Task: estimate the r²SCAN result for the bound C–vacancy pair, with the vacancy on the Si site, in tetragonal WSi2 in I4/mmm, tetragonal (C coordinated by 1 Si and 4 W) (remark: rough, from a coarse k-mesh).
Answer: defect relaxation volume -3.5 Å3